Simulation summary

Within OFR2, Mg2HgZnS4 [I-42m] is found to have a hole mass (harmonic mean over directions) of 0.471 m_e. Within HSEsol, AuSn(001) surface [Pnma] (8.3 Å thin film) is found to have a density of states within about 0.4 eV of the Fermi level of 0.359 states/eV per atom.